Computed values

We ran DFT-LDA on tetragonal K2MoOBr5 (I4mm) (remark: doubtful: the gap is so narrow that the bands may be inverted) and found that its m_h* (harmonic average over directions) is 1.914 m₀. We ran r²SCAN on monoclinic Cu2GaAlTe2Se2 (C2) and found that its m_h* (harmonic average over directions) is 0.265 m₀. When Hf3TiSe8 (P1) is calculated with r²SCAN, the m_h* (harmonic average over directions) is 0.337 m₀, the highest zone-center phonon frequency of the computed cell is 254.2 cm⁻¹ and the excess enthalpy over a mechanical mixture of P21/c HfSe2 and P21/c TiSe2 is 9.112 meV atom⁻¹. When MgHgSn2As2P2 (C2) is calculated with DFT-LDA (remark: doubtful: the gap is so narrow that the bands may be inverted), the m_h* (harmonic average over directions) is 0.457 m₀. When CuInSiTe4 (I-4) is calculated with GGA-PBEsol, the m_h* (harmonic average over directions) is 0.212 m₀, the G_Hill is 16.63 GPa, the polycrystalline Young's modulus (Hill) is 42.41 GPa, the single-crystal elastic constant C11 is 49.96 GPa and the single-crystal elastic constant C12 is 16.65 GPa. When orthorhombic Cd4S2SeTe (Amm2) is calculated with TASK, the m_h* (harmonic average over directions) is 0.379 m₀. We ran GGA-PBEsol on Mg5SSe4 (Immm) and found that its m_h* (harmonic average over directions) is 0.568 m₀, its G_Hill is 45.99 GPa, its polycrystalline Young's modulus (Hill) is 112.3 GPa, its Poisson's ratio ν_H in the Hill approximation is 0.221 and its polycrystalline longitudinal sound velocity is 5.688 km/s. We ran GGA-PBEsol on monoclinic Rb2BaCd2O4 (C2/m) (remark: doubtful) and found that its m_h* (harmonic average over directions) is 2.033 m₀. When cubic Mg3HgS4 (P-43m) is calculated with DFT-LDA (remark: doubtful), the m_h* (harmonic average over directions) is 0.503 m₀. When CaCdSn3O8 (Cm) is calculated with r2SCAN+rVV10 (remark: doubtful), the m_h* (harmonic average over directions) is 2.381 m₀. When monoclinic Pb2CdS2Se (Cm) is calculated with SCAN, the m_h* (harmonic average over directions) is 0.541 m₀. When trigonal NaInSiF6 (P312) is calculated with GGA-PBEsol, the m_h* (harmonic average over directions) is 1.501 m₀, the G_Hill is 7.78 GPa, the polycrystalline Young's modulus (Hill) is 21.27 GPa, the single-crystal elastic constant C11 is 45.25 GPa and the single-crystal elastic constant C12 is 31.36 GPa. We ran GLLB-SC on tetragonal AuBr (I41/amd) and found that its m_h* (harmonic average over directions) is 0.650 m₀. We ran optB86b-vdW on trigonal K2NaTa3O9 (P-3m1) (remark: doubtful) and found that its m_h* (harmonic average over directions) is 1.526 m₀. We ran mBJ on rhombohedral ScLiO2 (R-3m) (remark: doubtful) and found that its m_h* (harmonic average over directions) is 1.488 m₀. We ran r²SCAN on monoclinic LaHTe2 (P21/m) (remark: doubtful) and found that its m_h* (harmonic average over directions) is 0.739 m₀. We ran mBJ on monoclinic Mg2CdC3N6 (C2/m) and found that its m_h* (harmonic average over directions) is 1.233 m₀. We ran MGGAC on Mg2ZnCdO4 (I-4) and found that its m_h* (harmonic average over directions) is 1.214 m₀. When monoclinic La2YTl3Se6 (C2/m) is calculated with MS-B86bl, the m_h* (harmonic average over directions) is 0.324 m₀. When orthorhombic Zn4SeTe3 (Amm2) is calculated with AM05, the m_h* (harmonic average over directions) is 0.190 m₀. We ran DFT-LDA on orthorhombic CdB2O4 (Cccm) (remark: doubtful) and found that its m_h* (harmonic average over directions) is 1.628 m₀. We ran optB88-vdW on tetragonal SnSi4C5 (I-4m2) (remark: doubtful) and found that its m_h* (harmonic average over directions) is 0.560 m₀. When Sr2CaO3 (P-3m1) is calculated with HLE17, the m_h* (harmonic average over directions) is 1.059 m₀. When CdHg2BeTe4 (I-4) is calculated with r²SCAN, the m_h* (harmonic average over directions) is 0.161 m₀.